Computed values

PBEsol on HSE06 geometries predicts that Hf at an interstitial site in Si (charge +2, spin 1, about C3v symmetry, nucleus: Si with 4 Si at 2.35 to 2.52 Å and 1 Hf at 2.78 Å, 2.78 Å from the atom with the most spin, mean of 3 alike) (remark: the ground state is unsure) has a net spin on the atom (in its Voronoi cell) of 0.071 electrons.